CdCl2 in R-3m, sheet, 2 layers by DFT (LDA) => electron affinity 4.68 eV
ordered Sn0.5Si0.5O2 in C2, (100) facet, 9.9 Å film by DFT (PBE) => electron affinity 6.92 eV